Computed values

We ran r2SCAN+rVV10 on the (001) surface of Tl2Ag2GeTe4 (space group Ibam) and found that its ionization potential (IP) is 4.09 eV.

We ran DFT (r2SCAN) on a (100) slab of orthorhombic Sr2Ga2O5 (space group Pbca) and found that its ionization potential (IP) is 4.87 eV.

When a (0001) slab of trigonal BiGeTe3 (space group P-31m) is calculated with r2SCAN+rVV10, the ionization potential (IP) is 5.25 eV.

We ran DFT (r2SCAN) on a (100) slab of cubic KSrTbWO6 (space group F-43m) (remark: 4f levels left out) and found that its ionization potential (IP) is 4.57 eV.

When a (101) slab of tetragonal Hg2GeTe4 (space group I-42m) is calculated with r2SCAN+rVV10, the ionization potential (IP) is 5.42 eV.

We ran DFT (r2SCAN) on a (100) slab of cubic Dy3Sb5O12 (space group I-43m) (remark: 4f levels left out) and found that its ionization potential (IP) is 5.04 eV.

When a (100) slab of orthorhombic LiCuHfSe3 (space group Pnma) is calculated with DFT (r2SCAN), the ionization potential (IP) is 4.44 eV.

We ran r2SCAN+U on a (11-2) slab of monoclinic Y5W2O12 (space group C2/m) and found that its ionization potential (IP) is 3.53 eV.

When a (11-20) slab of rhombohedral Cd4TeS3 (space group R3m) is calculated with DFT (r2SCAN), the ionization potential (IP) is 5.67 eV.

When a (110) slab of tetragonal VMo2O6 (space group P42/mnm) is calculated with r2SCAN+U+rVV10, the ionization potential (IP) is 5.14 eV.

We ran r2SCAN+rVV10 on a (010) slab of monoclinic CdIn4Sb4S (space group Cm) and found that its ionization potential (IP) is 4.95 eV.

We ran DFT (r2SCAN) on the (010) surface of CdAlON (space group Pca21) and found that its ionization potential (IP) is 5.15 eV.

When a (011) slab of orthorhombic K2CuAsSe4 (space group Fddd) is calculated with DFT (r2SCAN), the ionization potential (IP) is 3.77 eV.

When a (010) slab of monoclinic Tb(SO3)F (space group P21/m) is calculated with DFT (r2SCAN) (remark: 4f levels left out), the ionization potential (IP) is 6.36 eV.

When a (102) slab of tetragonal BeCdGe2P4 (space group I-42m) is calculated with DFT (r2SCAN), the ionization potential (IP) is 5.50 eV.

When a (010) slab of orthorhombic germanium diarsenide (GeAs2) (space group Pbam) is calculated with r2SCAN+D4, the ionization potential (IP) is 5.14 eV.

We ran r2SCAN+rVV10 on a (001) slab of tetragonal rubidium uranate (Rb2UO4) (space group I4/mmm) and found that its ionization potential (IP) is 3.76 eV.

When a (100) slab of tetragonal BeSiSb2 (space group I-42d) is calculated with r2SCAN+rVV10, the ionization potential (IP) is 5.17 eV.

When a (221) slab of triclinic Ca4ReN4 (space group P-1) is calculated with DFT (r2SCAN), the ionization potential (IP) is 2.67 eV.

When a (10-10) slab of rhombohedral zinc orthostannate (Zn2SnO4) (space group R-3) is calculated with DFT (r2SCAN), the ionization potential (IP) is 6.26 eV. In the lab, Zn2SnO4 (Fd-3m) shows an ionisation energy of 7.94 eV.

When the (010) surface of Ga2AlN3 (space group Imm2) is calculated with DFT (PBEsol), the ionization potential (IP) is 5.96 eV.

We ran DFT (r2SCAN) on a (10-10) slab of 6H-perovskite Ba3MgRu2O9 and found that its ionization potential (IP) is 3.34 eV.

We ran DFT (r2SCAN) on a (102) slab of tetragonal MgGa2SiAs4 (space group I-42m) and found that its ionization potential (IP) is 5.32 eV.

When a (11-23) slab of ilmenite silver antimonate is calculated with DFT (r2SCAN), the ionization potential (IP) is 6.34 eV.

We ran DFT (r2SCAN) on a (11-1) slab of monoclinic Pb2WO5 (space group C2/m) and found that its ionization potential (IP) is 5.73 eV.

When a (0001) slab of trigonal AlGeTe3 (space group P-31m) is calculated with r2SCAN+rVV10, the ionization potential (IP) is 5.56 eV.

We ran r2SCAN+rVV10 on a (011) slab of kotoite (magnesium orthoborate) and found that its ionization potential (IP) is 6.64 eV.

When a (010) slab of orthorhombic BaCoO2 (space group Cmcm) is calculated with DFT (r2SCAN), the ionization potential (IP) is 1.54 eV.

When a (0001) slab of trigonal SrCu2GeS4 (space group P3221) is calculated with DFT (r2SCAN), the ionization potential (IP) is 3.69 eV.

When a (001) slab of orthorhombic SrPb2O3 (space group Pnma) is calculated with DFT (r2SCAN), the ionization potential (IP) is 4.66 eV.

We ran DFT (r2SCAN) on the (010) surface of Li2MgSiSe4 (space group Pmn21) and found that its ionization potential (IP) is 5.88 eV.

We ran r2SCAN+rVV10 on a (110) slab of monoclinic Tl3AgTe2 (space group P21/c) and found that its ionization potential (IP) is 4.46 eV.